1. Zr6C5O [C2/m]: MACE-MPA-0 (machine-learned potential) formation energy -1.22 eV/atom
2. MnP-type WP, B_P, 1 out of 16: HSE06 hybrid DFT density of states within about 0.4 eV of the Fermi level 0.302 states/eV per atom
3. Ti2TaMo2 (0001) surface [R-3m], 9.2-Å-thick slab: LDA (VWN) (remark: doubtful: it includes the strain energy of another functional's geometry) surface energy 2.56 J/m2
4. AgCu2Zn3 (110) surface [P4/mmm], 6.0-Å-thick slab: N12 (remark: doubtful: it includes the strain energy of another functional's geometry) surface energy 1.22 J/m2
5. VPt3S2Se6 [Pm]: HSE12s density of states within about 0.4 eV of the Fermi level 0.224 states/eV per atom, spin polarisation near the Fermi level 13.01 %, largest spin moment on one atom 1.879 μB
6. LaSmRh4Si4 [Cmmm]: DFT (PBEsol) mean distance from La to its 16 nearest neighbours 3.206 Å
7. ScGeTaO6 (100) surface [P4_2nm], 7.0-Å-thick slab: r2SCAN+D3(BJ) surface energy 1.43 J/m2
8. Y4ScS4 (101) surface [I4/m], 9.1-Å-thick slab: r2SCAN meta-GGA work function 2.88 eV
9. Ti2C, film with its surfaces parallel to the (100) planes, ~10 Å thick, outermost Ti replaced by Cr: HSE06 hybrid DFT computed band gap 0.00 eV
10. Sc2Se [P-3m1]: r2SCAN meta-GGA density of states within about 0.4 eV of the Fermi level 1.076 states/eV per atom
11. cubic BaZrO3 [Pm-3m]: optB86b-vdW computed band gap 3.24 eV [measured: band gap = 5.3 eV (cubic perovskite)]
12. LaPdAgAl2 [Cmme]: r2SCAN meta-GGA lattice constant a 6.264 Å, lattice constant b 6.280 Å, lattice constant c 10.48 Å